Calculated properties

Co3Ni2Si10 (space group C2/m); DFT-LDA; density of states within about 0.4 eV of the Fermi level 0.205 states/eV per atom; shear modulus (Hill average) 85.35 GPa; Young's modulus (Hill average) 223.6 GPa
Fe7NiB4 (space group No. 38), at 10 GPa; r2SCAN meta-GGA; density of states within about 0.4 eV of the Fermi level 0.470 states/eV per atom; spin polarisation near the Fermi level -32.70 %; largest spin moment on one atom 2.442 μB
LiCdGa2 (space group No. 10); SCAN; density of states within about 0.4 eV of the Fermi level 0.311 states/eV per atom
Ir2Ni6GeSi7 (space group No. 6), +1% biaxial strain in the (001) plane, other dimensions held; DFT (PBEsol); density of states within about 0.4 eV of the Fermi level 0.274 states/eV per atom; energy relative to the unstrained cell 3.414 meV/atom; mean in-plane stress, positive in tension 4.258 GPa